Simulation summary

r2SCAN predicts that Pb$_2$IrCa (Cmcm) ((001) plane strained biaxially by -1%) has an atomic volume of 24 A^3/atom.